DFT results

At the DFT (PBE) level, CoNiF4(010) (Cmmm) (6.7 Å slab) shows an electron affinity of 6.0 eV.
According to HSE06@PBE, a (100)-oriented film of Ga2Al2P3Cl3 (≈10-Å-thick layer with the outermost P substituted by N, indices in the ordered crystal's lattice basis) has an ionization energy of 7.0 eV.
According to HSE06@PBE, Be3Zn3S4Se2(010) (Cm) (5.6 Å slab) has a computed band gap of 3.3 eV.
At the DFT (PBE) level, 1T-HfS2 (P-3m1) (remark: doubtful: it includes the strain energy of another functional's geometry) shows a formation energy of -1.6 eV/atom.
According to DFT (PBEsol), the (010) surface of Ta2NbN3 (Amm2) (7.3 Å film) has a mean distance to the nearest neighbour of 2.132 Å, a distance between the film's outermost nuclei of 5.691 Å and a shortest distance between two atoms of 2.036 Å.
At the DFT (PBEsol) level, MnFeIn4O8 (F-43m) (remark: not the ground state; doubtful) shows a density of states within about 0.4 eV of the Fermi level of 0.232 states/eV per atom and a spin polarisation near the Fermi level of -89.87 %.
At the PBEsol+U level, neutral Fe on the Cr site (FeCr) in CrFeO3 (R-3) (cell size N_atoms = 40) shows a net spin moment of the cell of 14 μB and a largest spin moment on one atom of 3.836 μB.
At the PET-MAD-S 1.6 (machine-learned potential) level, LaRh2B2C(100) (I4/mmm) (3.9 Å slab) shows a surface energy of 1.9 J/m2.